First-principles data

With r2SCAN, we obtain for cubic Rb₂MnFeC₆N₆ (space group Fm3̄m) (uniaxial strain ε = +1% along [111]) an electronic density of states near the Fermi level (within about 0.4 eV) of 0.257 states/eV per atom, a spin polarisation in the vicinity of the Fermi level of -99.98 %, a maximum site-projected spin moment of 1.006 μB, an E(ε) − E(0) of 0.051 meV/atom and a uniaxial stress σ (positive in tension) of 0.124 GPa.